Computed values

According to r2SCAN+rVV10, tetragonal Ga2SbS4 in P4/nnc has a magnetic moment per atom of 0.00 μ_B/atom. According to r2SCAN+rVV10, SrMg5Bi4 in P-3m1 has a magnetic moment per atom of 0.00 μ_B/atom. At the HSEsol level, triclinic CdAuO2 in P-1 shows a magnetic moment per atom of 0.00 μ_B/atom. At the r²SCAN level, tetragonal Ca11(CN2)2N6 in P4_2/mnm shows a magnetic moment per atom of 0.00 μ_B/atom. At the r²SCAN level, orthorhombic Ca3Bi2O in Pbam shows a magnetic moment per atom of 0.00 μ_B/atom. At the r²SCAN level, hexagonal Y7Rh3 in P6_3mc shows a magnetic moment per atom of 0.03 μ_B/atom. At the r²SCAN level, tetragonal GeV4Se8 in I-4m2 shows a magnetic moment per atom of 0.59 μ_B/atom. According to r2SCAN+rVV10, hexagonal CsLa3Te4 in P6_3/mmc has a magnetic moment per atom of 0.00 μ_B/atom. According to r2SCAN+rVV10, monoclinic Ba2Rh2Sn in C2/c has a magnetic moment per atom of 0.00 μ_B/atom. According to HSE06, triclinic BGGSe in P1 has a magnetic moment per atom of 0.00 μ_B/atom. According to r2SCAN+D4, monoclinic TiMo5 in C2/m has a magnetic moment per atom of 0.00 μ_B/atom. At the r2SCAN+U level, monoclinic Mg3Se4O10Cl2 in C2/m shows a magnetic moment per atom of 0.00 μ_B/atom. At the r2SCAN+rVV10 level, Sr3Mg2Sb4 in C2/m shows a magnetic moment per atom of 0.00 μ_B/atom. According to r2SCAN+rVV10, rhombohedral Nb3N2 in R-3c has a magnetic moment per atom of 0.00 μ_B/atom. According to r²SCAN, cubic AuAs2 in Pa-3 has a magnetic moment per atom of 0.00 μ_B/atom. According to r2SCAN+U, columbite-type nickel metavanadate (remark: the magnetic order is undecided) has a magnetic moment per atom of 0.22 μ_B/atom. At the r2SCAN+rVV10 level, hexagonal HgP2 in P6_3/mmc shows a magnetic moment per atom of 0.00 μ_B/atom. At the r2SCAN+rVV10 level, BaTe3O8 in P42/m shows a magnetic moment per atom of 0.00 μ_B/atom. According to rev-vdW-DF2, BS in P63/mmc has a magnetic moment per atom of 0.00 μ_B/atom. According to r²SCAN, hexagonal Ba2Mg6Pb3 in P-62m has a magnetic moment per atom of 0.00 μ_B/atom. According to r²SCAN, Magnéli phase V8O15 has a magnetic moment per atom of 0.43 μ_B/atom. At the r²SCAN level, cubic Ca3AgO4 in Pm-3m shows a magnetic moment per atom of 0.00 μ_B/atom. According to r2SCAN+U, Bi5CoFe4O15 in P1 has a magnetic moment per atom of 0.00 μ_B/atom. According to r²SCAN, LiLaNi in Cmcm has a magnetic moment per atom of 0.00 μ_B/atom.